Computed values

clean Pt(111), surface Pt atom (bonded to H and 9 Pt; 0.1 Å above the adsorbate-free surface's top heavy atom) beside reacted SiH2I2 (split into SiH (on Pt), H (on Pt) and 2 × I (on Pt)), surface coverage 0.94 nm⁻² | RPBE ΔSCF on r2SCAN+rVV10 geometries (remark: its lab check passed, but had no case like this; other products may be lower) | Pt 4f7/2 core-level binding energy relative to EF (calibrated against one experimental peak) 70.97 eV | Pt 4f7/2 binding energy shift relative to the substrate peak -0.09 eV